DFT results

NbZn₂ (Fd-3m, no. 227), using the ZrZn₂ cell parameters
functional: PBE
density of states within about 0.2 eV of the Fermi level: 0.474 states/eV per atom

NiW₂ (Fm-3m, no. 225)
functional: r²SCAN+rVV10
density of states within about 0.2 eV of the Fermi level: 1.185 states/eV per atom

Ag₂CoSn (P4/nmm, no. 129)
functional: PBEsol
density of states within about 0.2 eV of the Fermi level: 0.468 states/eV per atom

PbSi₃C₂Ge₂ (P3m1, no. 156)
functional: GFN1-xTB (tight binding)
density of states within about 0.2 eV of the Fermi level: 0.089 states/eV per atom
shear modulus (Hill average): 39.18 GPa
Young's modulus (Hill average): 103.3 GPa
elastic constant C11: 144.5 GPa
elastic constant C12: 71.36 GPa
elastic constant C13: 55.20 GPa